low-density amorphous InGaZnO₄ (5.53 g/cm³), In atom (bonded to 5 O; to 6 O without the defect; 2.49 Å from the defect) at an O vacancy (charge +2; the missing O was bonded to 3 In and 1 Ga; nearest metals In at 1.7 Å, Ga at 2.5 Å, In at 2.5 Å, In at 2.6 Å and Zn at 3.0 Å)
functional: HSE06 on r2SCAN geometries
remark: such values missed their lab check, which had only other elements; a learned potential made the glass; includes a lasting rearrangement of the glass
quadrupole coupling C_Q of ¹¹⁵In: -266 MHz